Simulation summary

Formula & Symmetry & Functional & Remark & Result \\
\hline
BF$_3$ & P2$_1$2$_1$2$_1$ & GW (G₀W₀@r²SCAN) & - & theoretical band gap E$_g$ 14.51 eV \\
CoSn & P63/mmc & DFT (r2SCAN) & the magnetic order is undecided & net magnetization 0.00 μB/atom \\
Ca$_3$Y$_2$Sb$_4$ & P4$_1$2$_1$2 & DFT (r2SCAN) & - & density 4.84 g/cc; formation energy with respect to competing phases 33 meV per atom; E$_{coh}$ 4.03 eV/atom \\
Ba$_2$AgScO$_4$ & P4/mmm & TASK & - & TASK-calculated energy separation between the lowest direct gap and the fundamental gap 0.14 eV \\